Computed values

HSE06 hybrid DFT predicts that Cs2GeF2Br3Cl in Fmm2, #42 (remark: doubtful: the cell and its end members may not have kept one structure) has an energy of mixing from Cs2GeF2Cl4 and Cs2GeF2Br4 in the I4/mmm structure of 1.904 meV/atom.

rMS-RPBEl gives Cs2GeF2BrCl3 in Fmm2, #42 (remark: doubtful: it includes the strain energy of another functional's geometry) an energy of mixing from Cs2GeF2Cl4 and Cs2GeF2Br4 in the I4/mmm structure of 1.232 meV/atom.

r2SCAN+rVV10 gives Cs2GeF2Br2Cl2 in Fmmm, #69 (remark: doubtful: it includes the strain energy of another functional's geometry) an energy of mixing from Cs2GeF2Cl4 and Cs2GeF2Br4 in the I4/mmm structure of 0.969 meV/atom.